Computed values

trigonal HfS2 (hafnium disulphide) in P-3m1
functional: HSE
theoretical least direct gap: 2.87 eV

Li3YBi2 in Pmn21
functional: HSE
theoretical least direct gap: 0.92 eV

orthorhombic NaIO2F2 in Cmcm
functional: HSE
theoretical least direct gap: 6.11 eV

TeCl2 in C2
functional: r2SCAN+rVV10
theoretical least direct gap: 0.62 eV

rhombohedral NaCdF3 in R3c
functional: HSE
theoretical least direct gap: 5.59 eV

Li6NBr2F in Fm-3m
functional: HSE
theoretical least direct gap: 3.41 eV

monoclinic Sn(NH3)F2 in Cm
functional: HSE06+D3
theoretical least direct gap: 4.68 eV
density: 3.17 g/cm³
energy above competing phases: 34 meV/atom

zinc-blende MgSe in F-43m
functional: HSE
theoretical least direct gap: 3.67 eV
measured: band gap = 4.05 eV (zinc blende, 300 K)

tetragonal ThGeO4 (thorium orthogermanate) in I4_1/amd
functional: HSE
theoretical least direct gap: 5.94 eV

monoclinic LaHgI5 in C2/m
functional: HSE06+D3
theoretical least direct gap: 2.18 eV
theoretical band gap with spin-orbit coupling: 1.99 eV
density: 6.39 g/cm³
energy above competing phases: 32 meV/atom

MgCl2 in P42/mnm
functional: HSE
theoretical least direct gap: 6.08 eV
measured: MgCl2 (R-3m): band gap = 9.2 eV

CaGaAlO4 in Imma
functional: HSE
theoretical least direct gap: 5.08 eV
density: 4.25 g/cm³
energy above competing phases: 123 meV/atom